{"formula": "lithium bismuthate", "sg": "R-3c, no. 167", "case": "at 5 GPa", "xc": "revTPSS", "calculated band gap [eV]": 0.86, "experiment": "LiBiO3 (Pccn) at ambient pressure: optical gap = 1.7 eV (diffuse reflectance)"}
{"formula": "zinc monoxide", "sg": "P4_2/mnm, no. 136", "xc": "WC", "calculated band gap [eV]": 0.71, "experiment": "ZnO (phase not stated): band gap = 3.2 eV (near room temperature)"}